1. BiInTe2 (R3m): DFT-PBEsol elastic stiffness coefficient c44 21.05 GPa, Poisson's ratio (Voigt–Reuss–Hill average) 0.289, longitudinal wave velocity of the polycrystalline aggregate 2.673 km s⁻¹, transverse sound velocity vt of the polycrystalline aggregate 1.457 km s⁻¹, θD^el 150.7 K
2. WFe5Si4 (P4/mmm): MACE-MPA-0 (machine-learned potential) elastic stiffness coefficient c44 136.0 GPa, Poisson's ratio (Voigt–Reuss–Hill average) 0.289, longitudinal wave velocity of the polycrystalline aggregate 6.980 km s⁻¹, transverse sound velocity vt of the polycrystalline aggregate 3.805 km s⁻¹, θD^el 573.7 K
3. Zr2MgN (R3m): PET-MAD-S 1.6 (machine-learned potential) elastic stiffness coefficient c44 31.53 GPa, Poisson's ratio (Voigt–Reuss–Hill average) 0.285, longitudinal wave velocity of the polycrystalline aggregate 5.599 km s⁻¹, transverse sound velocity vt of the polycrystalline aggregate 3.072 km s⁻¹, θD^el 388.6 K
4. Ni4Pt3Co2Mn3 (P4mm): PET-OMat-S (machine-learned potential) elastic stiffness coefficient c44 119.7 GPa, Poisson's ratio (Voigt–Reuss–Hill average) 0.244
5. Al5Rh4Ru (P4/mmm): PET-MAD-S 1.6 (machine-learned potential) elastic stiffness coefficient c44 116.7 GPa, Poisson's ratio (Voigt–Reuss–Hill average) 0.236, longitudinal wave velocity of the polycrystalline aggregate 6.423 km s⁻¹, transverse sound velocity vt of the polycrystalline aggregate 3.775 km s⁻¹, θD^el 526.3 K
6. AlGa8Pd6 (R-3): MACE-MPA-0 (machine-learned potential) elastic stiffness coefficient c44 29.03 GPa, Poisson's ratio (Voigt–Reuss–Hill average) 0.348, longitudinal wave velocity of the polycrystalline aggregate 4.315 km s⁻¹, transverse sound velocity vt of the polycrystalline aggregate 2.083 km s⁻¹, θD^el 273.0 K
7. PdNiSi (P-62m): DFT-PBEsol elastic stiffness coefficient c44 98.71 GPa, Poisson's ratio (Voigt–Reuss–Hill average) 0.398, longitudinal wave velocity of the polycrystalline aggregate 5.446 km s⁻¹, transverse sound velocity vt of the polycrystalline aggregate 2.244 km s⁻¹, θD^el 326.4 K
8. Co2ZrP2 (P-3m1): SevenNet-l3i5 (machine-learned potential) elastic stiffness coefficient c44 78.55 GPa, Poisson's ratio (Voigt–Reuss–Hill average) 0.350, longitudinal wave velocity of the polycrystalline aggregate 6.221 km s⁻¹, transverse sound velocity vt of the polycrystalline aggregate 2.986 km s⁻¹, θD^el 414.3 K